DFT results

[r2SCAN meta-GGA] triclinic F3 K1 Sn1 (P-1, #2): stiffness matrix element C11 = 53.6 GPa, stiffness matrix element C12 = 10.7 GPa, stiffness matrix element C13 = 10.4 GPa, stiffness matrix element C22 = 29.2 GPa, stiffness matrix element C23 = 12.2 GPa, stiffness matrix element C33 = 28.7 GPa